Q: What does PBEsol (partly with r2SCAN force constants) + T-matrix and Boltzmann transport give for Zr on the C site in 3C-silicon carbide (F$\bar{4}$3m) (1×10²⁰ cm⁻³ defects in the +2 charge state, Zr displaced on relaxation into an interstitial–vacancy-like pair, without phonon–carrier scattering) (remark: the same calculation in r2SCAN missed its lab check on dopants that give free carriers; the defect's scattering is probably a little low; may not be converged in the phonon mesh; from a small supercell, whose images affect the defect strongly)?
A: The κ$_{ph}$ at 300 K for a 20 nm phonon-boundary scattering length is 23.0 W/(m·K), the κ$_{ph}$ at 300 K for a 100 nm phonon-boundary scattering length is 40.6 W/(m·K) and the κ$_{ph}$ at 300 K for a 1000 nm phonon-boundary scattering length is 60.9 W/(m·K).